Q: What does r2SCAN + harmonic transition-state theory give for a regular near-interface Si–Si bond in SiO2/Si0.5Ge0.5(001) (Si0.5Ge0.5 pseudomorphic to Si) (1.6 Å into the Si0.5Ge0.5 from interface 1, total charge 0, reaction: among the atoms of Si-Si + H2O, a step that breaks Si-Si and O-H and forms Si-O, Si-H and Si-O) (remark: one path at one site in one model; a more direct path may be much lower; only H's modes are counted; no tunnelling; not checked against measurements)?
A: The forward kinetic isotope effect, kH/kD, at 125 °C is 4.8, the forward kinetic isotope effect, kH/kD, at 400 °C is 2.7, the kH/kD for the reverse reaction at 125 °C is 1.8 and the kH/kD for the reverse reaction at 400 °C is 1.6.

Task: estimate the r2SCAN + harmonic transition-state theory result for an O vacancy near the interface of a-Al2O3 on In2O3(001) in the bixbyite (Ia-3) structure (0.0 Å into the amorphous Al2O3 from interface 2, total charge +1, reaction: H in the O vacancy → the vacancy + H on a nearby anion) (remark: one path at one site in one model; only H's modes are counted; no tunnelling; not checked against measurements).
Answer: forward kinetic isotope effect, kH/kD, at 125 °C 1.4 and forward kinetic isotope effect, kH/kD, at 400 °C 1.4

Task: estimate the r2SCAN + harmonic transition-state theory result for an O vacancy near the interface of HfO2/SiO2 on the (001) surface of Si (4.5 Å into the amorphous HfO2 from interface 2, the first interface of SiO2 with HfO2, total charge +1, reaction: H in the O vacancy → the vacancy + H on a nearby anion) (remark: one path at one site in one model; only H's modes are counted; no tunnelling; not checked against measurements).
Answer: forward kinetic isotope effect, kH/kD, at 125 °C 2.1, forward kinetic isotope effect, kH/kD, at 400 °C 1.7, kH/kD for the reverse reaction at 125 °C 4.2 and kH/kD for the reverse reaction at 400 °C 2.5

Q: What does r2SCAN + harmonic transition-state theory give for oxygen vacancy near the a-HfO2/a-Al2O3 interface (5.5 Å into the amorphous HfO2 from interface 1, total charge +2, reaction: H in the O vacancy + H on a nearby anion → the vacancy + H2) (remark: one path at one site in one model; the reactants have a lower arrangement; only H's modes are counted, with one too many at the saddle; no tunnelling; not checked against measurements)?
A: The forward kinetic isotope effect, kH/kD, at 125 °C is 1.8 and the forward kinetic isotope effect, kH/kD, at 400 °C is 1.3.

Q: What does r2SCAN + harmonic transition-state theory give for a Si dangling bond (backed by three Si, a model of the Pb1 centre) near the interface of interface model 2 of SiO2 on Si(001) (1.1 Å into the Si from interface 2, total charge 0, reaction: Si-H → H in one of that atom's back bonds) (remark: one path at one site in one model; the bonds that change differ from those named; an end point may not be fully relaxed; more than one step, with one saddle converged; only H's modes are counted; no tunnelling; the same calculation in HSE06 missed its lab check)?
A: The forward kinetic isotope effect, kH/kD, at 125 °C is 1.9 and the forward kinetic isotope effect, kH/kD, at 400 °C is 1.6.

Task: estimate the r2SCAN + harmonic transition-state theory result for a Ga dangling bond with two Sb and one O back-bond near the Al2O3/Ga-terminated GaSb(001) interface (0.2 Å into the GaSb from interface 1, the upper cation-terminated (001) face of GaSb against Al2O3, total charge 0, reaction: Ga• + H2 → Ga-H + H) (remark: one path at one site in one model; the released atom ends up bonded, not free; only H's modes are counted; no tunnelling; not checked against measurements).
Answer: forward kinetic isotope effect, kH/kD, at 125 °C 3.9 and forward kinetic isotope effect, kH/kD, at 400 °C 2.7

Task: estimate the r2SCAN+rVV10 + harmonic transition-state theory result for an O vacancy near the a-Al2O3/SnO(001) interface (2.7 Å into the SnO from interface 1, total charge +1, reaction: H in the O vacancy → the vacancy + H on a nearby anion) (remark: one path at one site in one model; only H's modes are counted; no tunnelling; not checked against measurements).
Answer: forward kinetic isotope effect, kH/kD, at 125 °C 1.5, forward kinetic isotope effect, kH/kD, at 400 °C 1.4, kH/kD for the reverse reaction at 125 °C 5.4 and kH/kD for the reverse reaction at 400 °C 2.8

Q: What does r2SCAN + harmonic transition-state theory give for non-defect Hf-O bond near the interface of a-In2O3 covered by a-HfO2 (2.0 Å into the amorphous HfO2 from interface 1, total charge 0, reaction: Hf-O + H2 → Hf-H + H-O) (remark: one path at one site in one model; an end point may not be fully relaxed; only H's modes are counted, with one too many at the saddle; no tunnelling; not checked against measurements)?
A: The forward kinetic isotope effect, kH/kD, at 125 °C is 0.9 and the forward kinetic isotope effect, kH/kD, at 400 °C is 1.1.

Q: What does r2SCAN + harmonic transition-state theory give for the •Ga≡N3 defect near the interface of SiO2 on polar-face Al0.25Ga0.75N (0.6 Å into the Al0.25Ga0.75N from interface 1, the metal face, (0001), of Al0.25Ga0.75N against SiO2, total charge 0, reaction: among the atoms of Ga• + HF, a step that breaks O-H and forms O-H) (remark: one path at one site in one model; a more direct path may be much lower; more than one step, with one saddle converged; the reactants have a lower arrangement; only H's modes are counted; no tunnelling; not checked against measurements)?
A: The forward kinetic isotope effect, kH/kD, at 125 °C is 4.4 and the forward kinetic isotope effect, kH/kD, at 400 °C is 2.3.

Task: estimate the r2SCAN + harmonic transition-state theory result for normal O site near the interface of an amorphous HfO2 film on amorphous InGa3Zn2O8 (2.0 Å into the amorphous HfO2 from interface 1, total charge +1, reaction: O-H → H on another O, sought towards the channel's middle) (remark: one path at one site in one model; the reactants have a lower arrangement; only H's modes are counted; no tunnelling; not checked against measurements).
Answer: forward kinetic isotope effect, kH/kD, at 125 °C 3.6 and forward kinetic isotope effect, kH/kD, at 400 °C 2.4

Q: What does r2SCAN + harmonic transition-state theory give for an O vacancy near the interface of amorphous Al2O3 on β-Ga2O3(-201) (1.1 Å into the amorphous Al2O3 from interface 1, total charge 0, reaction: the O vacancy + H2 → 2 H on its cations) (remark: one path at one site in one model; only H's modes are counted; no tunnelling; not checked against measurements)?
A: The forward kinetic isotope effect, kH/kD, at 125 °C is 2.0, the forward kinetic isotope effect, kH/kD, at 400 °C is 1.8, the kH/kD for the reverse reaction at 125 °C is 1.4 and the kH/kD for the reverse reaction at 400 °C is 1.3.

Q: What does r2SCAN+rVV10 + harmonic transition-state theory give for near-interface V_S, amorphous SiO2 on 1L MoS2 (1.5 Å into the monolayer MoS2 from interface 1, total charge +2, reaction: H in the S vacancy + H on a nearby anion → the vacancy + H2) (remark: one path at one site in one model; the H2 is bound to the site; only H's modes are counted; no tunnelling; not checked against measurements)?
A: The forward kinetic isotope effect, kH/kD, at 125 °C is 1.7 and the forward kinetic isotope effect, kH/kD, at 400 °C is 1.5.

Q: What does r2SCAN+rVV10 + harmonic transition-state theory give for an O vacancy near the interface of amorphous HfO2 on monolayer WSe2 (3.2 Å into the amorphous HfO2 from interface 1, total charge +1, reaction: H in the O vacancy → the vacancy + H on a nearby anion) (remark: one path at one site in one model; an end point may not be fully relaxed; only H's modes are counted; no tunnelling; not checked against measurements)?
A: The forward kinetic isotope effect, kH/kD, at 125 °C is 0.7, the forward kinetic isotope effect, kH/kD, at 400 °C is 0.9, the kH/kD for the reverse reaction at 125 °C is 1.5 and the kH/kD for the reverse reaction at 400 °C is 1.4.

Task: estimate the r2SCAN + harmonic transition-state theory result for a near-interface C dangling bond with three Si back-bonds at SiO2 on both polar faces of 4H-SiC, in model 2 (0.8 Å into the 4H-SiC from interface 2, the C face, (000-1), of 4H-SiC against SiO2, total charge 0, reaction: C• + H2 → C-H + H) (remark: one path at one site in one model; only H's modes are counted; no tunnelling; the same calculation in HSE06 missed its lab check).
Answer: forward kinetic isotope effect, kH/kD, at 125 °C 4.0, forward kinetic isotope effect, kH/kD, at 400 °C 2.7, kH/kD for the reverse reaction at 125 °C 2.5 and kH/kD for the reverse reaction at 400 °C 2.0

Q: What does r2SCAN + harmonic transition-state theory give for a regular O atom near the interface of amorphous Al2O3 on amorphous In3GaZn2O8 (5.2 Å into the amorphous Al2O3 from interface 1, total charge +1, reaction: O-H → H on another O, sought towards the channel's middle) (remark: one path at one site in one model; only H's modes are counted; no tunnelling; not checked against measurements)?
A: The forward kinetic isotope effect, kH/kD, at 125 °C is 3.3, the forward kinetic isotope effect, kH/kD, at 400 °C is 2.2, the kH/kD for the reverse reaction at 125 °C is 3.3 and the kH/kD for the reverse reaction at 400 °C is 2.2.

Q: What does r2SCAN + harmonic transition-state theory give for the •Si≡N3 defect near the interface of Si3N4 on polar-face Al0.25Ga0.75N (5.1 Å into the amorphous Si3N4 from interface 2, the N face, (000-1), of Al0.25Ga0.75N against Si3N4, total charge 0, reaction: Si-H + H′2 → Si-H′ + HH′) (remark: one path at one site in one model; only H's modes are counted; no tunnelling; not checked against measurements)?
A: The forward kinetic isotope effect, kH/kD, at 125 °C is 2.1 and the forward kinetic isotope effect, kH/kD, at 400 °C is 2.0.

Q: What does r2SCAN + harmonic transition-state theory give for non-defect Zn-O bond near the interface of a-InGaZn4O7 covered by a-HfO2 (1.9 Å into the amorphous InGaZn4O7 from interface 2, total charge 0, reaction: among the atoms of Zn-O + HF, a step that breaks Zn-O, Zn-F, O-Hf, Hf-O and O-H and forms Zn-F, O-Hf, O-H and Hf-O) (remark: one path at one site in one model; a more direct path may be much lower; may include a change elsewhere in the stack; an end point may not be fully relaxed; only H's modes are counted; no tunnelling; not checked against measurements)?
A: The forward kinetic isotope effect, kH/kD, at 125 °C is 1.7, the forward kinetic isotope effect, kH/kD, at 400 °C is 1.6, the kH/kD for the reverse reaction at 125 °C is 1.5 and the kH/kD for the reverse reaction at 400 °C is 1.4.

Task: estimate the r2SCAN + harmonic transition-state theory result for missing O atom near the interface of an Al2O3 film on Al0.25Ga0.75N(0001) (4.8 Å into the amorphous Al2O3 from interface 1, the Ga face, (0001), of Al0.25Ga0.75N against Al2O3, total charge +1, reaction: H in the O vacancy → the vacancy + H on a nearby anion) (remark: one path at one site in one model; only H's modes are counted; no tunnelling; not checked against measurements).
Answer: forward kinetic isotope effect, kH/kD, at 125 °C 2.0, forward kinetic isotope effect, kH/kD, at 400 °C 1.7, kH/kD for the reverse reaction at 125 °C 4.2 and kH/kD for the reverse reaction at 400 °C 2.5

Task: estimate the r2SCAN + harmonic transition-state theory result for a Si dangling bond with three Si back-bonds in the near-interface region of Si(001) covered by Al2O3 (0.9 Å into the Si from interface 1, the upper (001) face of Si against Al2O3, total charge 0, reaction: Si-H → H in one of that atom's back bonds) (remark: one path at one site in one model; only H's modes are counted; no tunnelling; the same calculation in HSE06 missed its lab check).
Answer: forward kinetic isotope effect, kH/kD, at 125 °C 1.6, forward kinetic isotope effect, kH/kD, at 400 °C 1.5, kH/kD for the reverse reaction at 125 °C 1.6 and kH/kD for the reverse reaction at 400 °C 1.4

Q: What does r2SCAN + harmonic transition-state theory give for a Ge dangling bond back-bonded to three O atoms near the GeO2/Ge(001) interface (3.7 Å into the amorphous GeO2 from interface 2, total charge 0, reaction: Ge-H → bare Ge + H on a nearby anion) (remark: one path at one site in one model; only H's modes are counted; no tunnelling; not checked against measurements)?
A: The forward kinetic isotope effect, kH/kD, at 125 °C is 2.4 and the forward kinetic isotope effect, kH/kD, at 400 °C is 1.8.

Task: estimate the r2SCAN + harmonic transition-state theory result for the •Si≡N3 defect near the interface of Si3N4 on polar-face GaN (1.0 Å into the amorphous Si3N4 from interface 2, the N face, (000-1), of GaN against Si3N4, total charge +1, reaction: Si-H + H on an anion → bare Si + H2) (remark: one path at one site in one model; the bonds that change differ from those named; only H's modes are counted, with one too many at the saddle; no tunnelling; not checked against measurements).
Answer: forward kinetic isotope effect, kH/kD, at 125 °C 2.3, forward kinetic isotope effect, kH/kD, at 400 °C 1.4, kH/kD for the reverse reaction at 125 °C 1.0 and kH/kD for the reverse reaction at 400 °C 1.1

Q: What does r2SCAN + harmonic transition-state theory give for V_O defect in the interface region of Si4O5N2 on Si(001) (4.7 Å into the amorphous Si4O5N2 from interface 1, total charge 0, reaction: among the atoms of Si-Si + H2O, a step that breaks O-H and forms Si-H) (remark: one path at one site in one model; a more direct path may be much lower; may include a change elsewhere in the stack; only H's modes are counted, with one too many at the saddle; no tunnelling; not checked against measurements)?
A: The forward kinetic isotope effect, kH/kD, at 125 °C is 1.2, the forward kinetic isotope effect, kH/kD, at 400 °C is 1.1, the kH/kD for the reverse reaction at 125 °C is 0.7 and the kH/kD for the reverse reaction at 400 °C is 0.8.

Q: What does r2SCAN + harmonic transition-state theory give for missing O atom near the interface of an Al2O3 film on GaN(0001) (1.1 Å into the amorphous Al2O3 from interface 1, the Ga face, (0001), of GaN against Al2O3, total charge 0, reaction: the O vacancy + H2 → 2 H on its cations) (remark: one path at one site in one model; only H's modes are counted, with one too many at the saddle; no tunnelling; not checked against measurements)?
A: The forward kinetic isotope effect, kH/kD, at 125 °C is 1.1, the forward kinetic isotope effect, kH/kD, at 400 °C is 1.1, the kH/kD for the reverse reaction at 125 °C is 0.7 and the kH/kD for the reverse reaction at 400 °C is 0.8.

Task: estimate the r2SCAN + harmonic transition-state theory result for a Ge dangling bond with three Ge back-bonds in the near-interface region of Ge(001) covered by Al2O3 (0.7 Å into the Ge from interface 1, the upper (001) face of Ge against Al2O3, total charge +1, reaction: Ge-H + H on an anion → bare Ge + H2) (remark: one path at one site in one model; an end point may not be fully relaxed; the reactants have a lower arrangement; only H's modes are counted; no tunnelling; not checked against measurements).
Answer: forward kinetic isotope effect, kH/kD, at 125 °C 3.6 and forward kinetic isotope effect, kH/kD, at 400 °C 2.3

Q: What does r2SCAN + harmonic transition-state theory give for a Si dangling bond (backed by two Si and one Ge, a centre of the Pb family) near the interface of SiO2 on Si0.75Ge0.25(001) strained to Si (0.9 Å into the Si0.75Ge0.25 from interface 1, total charge +1, reaction: Si-H + H on an anion → bare Si + H2) (remark: one path at one site in one model; the reactants have a lower arrangement; a lower spin state wasn't relaxed; only H's modes are counted; no tunnelling; the same calculation in HSE06 missed its lab check)?
A: The forward kinetic isotope effect, kH/kD, at 125 °C is 3.2 and the forward kinetic isotope effect, kH/kD, at 400 °C is 2.1.

Task: estimate the r2SCAN + harmonic transition-state theory result for oxygen vacancy near the a-HfO2/a-InGaZnO4 interface (1.5 Å into the amorphous HfO2 from interface 2, total charge +1, reaction: H in the O vacancy → the vacancy + H on a nearby anion) (remark: one path at one site in one model; only H's modes are counted; no tunnelling; not checked against measurements).
Answer: forward kinetic isotope effect, kH/kD, at 125 °C 2.1, forward kinetic isotope effect, kH/kD, at 400 °C 1.7, kH/kD for the reverse reaction at 125 °C 5.0 and kH/kD for the reverse reaction at 400 °C 2.7

Task: estimate the r2SCAN + harmonic transition-state theory result for normal O site near the interface of an amorphous Al2O3 film on amorphous InGa3Zn2O8 (1.6 Å into the amorphous InGa3Zn2O8 from interface 2, total charge +1, reaction: O-H → H on another O, sought towards the channel's middle) (remark: one path at one site in one model; only H's modes are counted; no tunnelling; not checked against measurements).
Answer: forward kinetic isotope effect, kH/kD, at 125 °C 4.0 and forward kinetic isotope effect, kH/kD, at 400 °C 2.5

Q: What does r2SCAN + harmonic transition-state theory give for a Si dangling bond (backed by two Ge and one Si) near the interface of HfO2/SiO2 on Si0.75Ge0.25(001) strained to Si (0.6 Å into the Si0.75Ge0.25 from interface 4, the lower (001) face of Si0.75Ge0.25 against SiO2, total charge 0, reaction: Si-H → bare Si + H on a nearby anion) (remark: one path at one site in one model; only H's modes are counted; no tunnelling; the same calculation in HSE06 missed its lab check)?
A: The forward kinetic isotope effect, kH/kD, at 125 °C is 0.7 and the forward kinetic isotope effect, kH/kD, at 400 °C is 1.0.

Q: What does r2SCAN + harmonic transition-state theory give for a regular O atom near the interface of amorphous Al2O3 on amorphous InGaZnO4 (1.2 Å into the amorphous Al2O3 from interface 1, total charge +1, reaction: O-H → H on another O, sought towards the channel's middle) (remark: one path at one site in one model; only H's modes are counted; no tunnelling; not checked against measurements)?
A: The forward kinetic isotope effect, kH/kD, at 125 °C is 3.4 and the forward kinetic isotope effect, kH/kD, at 400 °C is 2.2.

Task: estimate the r2SCAN + harmonic transition-state theory result for an Si2=N• dangling bond near the Si3N4/Si(001) interface (1.6 Å into the amorphous Si3N4 from interface 1, total charge 0, reaction: N• + H2 → N-H + H) (remark: one path at one site in one model; the bonds that change differ from those named; only H's modes are counted; no tunnelling; not checked against measurements).
Answer: forward kinetic isotope effect, kH/kD, at 125 °C 4.2, forward kinetic isotope effect, kH/kD, at 400 °C 2.7, kH/kD for the reverse reaction at 125 °C 3.1 and kH/kD for the reverse reaction at 400 °C 2.2

Task: estimate the r2SCAN + harmonic transition-state theory result for oxygen vacancy near the a-Al2O3/a-SiO2 interface (0.6 Å into the amorphous Al2O3 from interface 1, total charge 0, reaction: the O vacancy + H2 → 2 H on its cations) (remark: one path at one site in one model; only H's modes are counted; no tunnelling; not checked against measurements).
Answer: forward kinetic isotope effect, kH/kD, at 125 °C 2.1, forward kinetic isotope effect, kH/kD, at 400 °C 2.0, kH/kD for the reverse reaction at 125 °C 2.5 and kH/kD for the reverse reaction at 400 °C 1.8

Q: What does r2SCAN + harmonic transition-state theory give for oxygen vacancy near the a-ZrO2/a-SiO2 interface (1.2 Å into the amorphous ZrO2 from interface 1, total charge +1, reaction: H in the O vacancy → the vacancy + H on a nearby anion) (remark: one path at one site in one model; an end point may not be fully relaxed; may include a change elsewhere in the stack; more than one step, with one saddle converged; the path dips below its start; only H's modes are counted; no tunnelling; not checked against measurements)?
A: The forward kinetic isotope effect, kH/kD, at 125 °C is 1.7 and the forward kinetic isotope effect, kH/kD, at 400 °C is 1.5.